Simulation summary

1. gaseous PbH3, name: lead trihydride: ωB97X-D3(BJ) lead–hydrogen distance (centre to ligand) 1.768 Å, H–Pb–H valence angle 109 deg
2. gaseous PbH⁺, singlet, cation of: lead monohydride: ωB97X-D3(BJ) d(Pb–H) 1.813 Å